Rb2AgSb (#63), +0.8% biaxial strain parallel to (100) by LDA → me* 0.22 m_0
HfGe2SiO8 (#47) by PBE → me* 0.34 m_0
WO3 (P4/nmm) by PBE (remark: doubtful) → me* 0.25 m_0; vs lab value: WO3 (P21/c): electron mass = 0.9 m_e (298 K, approximate value)
CuScF4 (#166) by PBEsol → me* 0.60 m_0
LaZrNO2 (#51) by MS2 → me* 0.51 m_0
Sc5InN6 (#65), +1.5% (100) biaxial strain, out-of-plane dimension fixed by optB88-vdW → me* 0.29 m_0
Zn2Sn2P3As (C2) by PBEsol → me* 0.05 m_0
CdZn3Te4 (P-43m) by GLLB-SC → me* 0.10 m_0